Simulation summary

- LaAuZn2Ga (I4mm): DFT (PBEsol) bulk elastic modulus 91 GPa
- BaSc2Zn2 (Cmmm): PET-OMat-S (machine-learned potential) bulk elastic modulus 25 GPa